Computed values

According to r2SCAN meta-GGA, a (20$\bar{1}$) slab of Sc$_2$Mn$_3$Ir (No. 12) has a work function Φ of 3.13 eV.

At the r2SCAN meta-GGA level, a (111) slab of Heusler Co$_2$NbAl (No. 225) shows a work function Φ of 4.55 eV.

According to r2SCAN+rVV10, a (201) slab of Sc$_4$S$_3$ (No. 65) has a work function Φ of 2.94 eV.

At the r2SCAN meta-GGA level, a (201) slab of FeSi-type TcSi shows a work function Φ of 4.55 eV.